Simulation summary

Compound; Space group; Theory; Bulk modulus [GPa]
monoclinic GeMo7Se39Ta13; #6; r²SCAN; 35
orthorhombic Li2Te; #62; r2SCAN+rVV10; 28
monoclinic La4Nd2O9; #12; r²SCAN; 119
monoclinic Br4I2Na3Y; #14; r²SCAN; 17
tetragonal CsPt6Te2; #123; r2SCAN+rVV10; 65
orthorhombic Hf6S3Si7Zr2; #63; r²SCAN; 137
Zn15Co16TiS32; P-4; r²SCAN; 75
cubic LaMn7Pt24; #221; r²SCAN; 208